At the optB88-vdW//PBE0-D3(BJ) level, the gas-phase reaction cyclo[C(CH2CH3)(SiH3)CHCHCHCH] → cyclo[C(SiH3)CHCHCHCH] + C2H5 shows a reaction enthalpy at 298 K of 281.8 kJ mol⁻¹.

At the ωB97M(2)//PBE0-D3(BJ) level, the gas-phase reaction Hf(iPr)(NMe2)3 → HfH(NMe2)3 + propene (remark: not checked against measurements) shows a reaction enthalpy at 298 K of 100.0 kJ mol⁻¹.

According to r²SCAN-D4//PBE0-D3(BJ), the gas-phase reaction In(NEtMe)3 + H2S → In(NEtMe)2(SH) + HNEtMe (remark: not checked against measurements) has a reaction enthalpy at 298 K of -84.4 kJ mol⁻¹.

At the ωB97M(2)//PBE0-D3(BJ) level, the gas-phase reaction AlMeCl2 + H2O → AlMeCl(OH) + HCl (remark: not checked against measurements) shows a reaction enthalpy at 298 K of 17.3 kJ mol⁻¹.

At the ωB97M-V//PBE0-D3(BJ) level, the gas-phase reaction Cu(dmap)2 → CuH(dmap) + CH3N(CH3)CH2C(CH3)O (dmap: 1-dimethylamino-2-propoxide) (remark: not checked against measurements) shows a reaction enthalpy at 298 K of 194.5 kJ mol⁻¹.

At the ωB97M(2)//PBE0-D3(BJ) level, the gas-phase reaction GeCl4 + H2O → GeCl3(OH) + HCl (remark: not checked against measurements) shows a reaction enthalpy at 298 K of 22.7 kJ mol⁻¹.

At the PBE0-D3(BJ) level, the gas-phase reaction Te(OtBu)2 + H2O → Te(OH)(OtBu) + tBuOH (remark: not checked against measurements) shows a reaction enthalpy at 298 K of 10.7 kJ mol⁻¹ and a reaction entropy change at 298 K, 1 bar of 41 J/(mol K).

At the PW6B95-D3(BJ)//ωB97X-D3(BJ) level, the gas-phase reaction Si(CH3)3(OCH3) + Si(OH)(CH3)(OSiH3)2 → Si(CH3)(OSiH3)2(OSi(CH3)3) + CH3OH (second reactant: a molecular model of a silanol beside a methyl; surface modeled: a low-k organosilicate) (remark: not checked against measurements) shows an enthalpy of reaction at 298 K of -30.9 kJ mol⁻¹.

According to optB88-vdW//PBE0-D3(BJ), the gas-phase reaction Mo(PhEt)2 → Mo(PhEt) + PhEt (PhEt: ethylbenzene) (remark: not checked against measurements) has a reaction enthalpy at 298 K of 349.9 kJ mol⁻¹.

At the CCSD(T)//PBE0-D3(BJ) level, the gas-phase reaction BH3 + H2S → BH2(SH) + H2 (remark: not checked against measurements) shows a reaction enthalpy at 298 K of -87.5 kJ mol⁻¹.

At the CCSD(T)//PBE0-D3(BJ) level, the gas-phase reaction Al(CH3)2Cp → Al(CH3) + cyclo[CH(CH3)CHCHCHCH] (remark: not checked against measurements) shows a reaction enthalpy at 298 K of 216.1 kJ mol⁻¹.

According to ωB97M(2)//PBE0-D3(BJ), the gas-phase reaction Ge(OEt)4 → Ge(OH)(OEt)3 + C2H4 (remark: not checked against measurements) has a reaction enthalpy at 298 K of 58.3 kJ mol⁻¹.

At the ωB97M-V//PBE0-D3(BJ) in PySCF level, the gas-phase reaction AlH(CH3)Cl → AlCl + CH4 (remark: not checked against measurements) shows a reaction enthalpy at 298 K of 53.6 kJ mol⁻¹.

At the ωB97M-V//PBE0-D3(BJ) level, the gas-phase reaction Zr(NMe2)4 + HF → ZrF(NMe2)3 + HNMe2 (remark: not checked against measurements) shows a reaction enthalpy at 298 K of -122.8 kJ mol⁻¹, a G(products) − G(reactants) at 298 K and 1 bar of -131 kJ mol⁻¹, a G(products) − G(reactants) at 500 K and 1 bar of -137 kJ mol⁻¹ and a G(products) − G(reactants) at 700 K and 1 bar of -143 kJ mol⁻¹.

At the r²SCAN-D4//ωB97X-D3(BJ) level, the gas-phase abstraction Ru(C6H6)(chd) + NH2 → Ru(cyclo[CH2CHCHCHCHCH])(C6H6) + NH3 (chd: 1,3-cyclohexadiene) (remark: the same calculation in ωB97M-V missed its lab check on transition metals' reaction enthalpies) shows an enthalpy of reaction at 298 K of -86.1 kJ mol⁻¹.

At the PW6B95-D3(BJ)//ωB97X-D3(BJ) level, the gas-phase protolysis BF3 + HCl → BClF2 + HF shows an enthalpy of reaction at 298 K of 66.8 kJ mol⁻¹.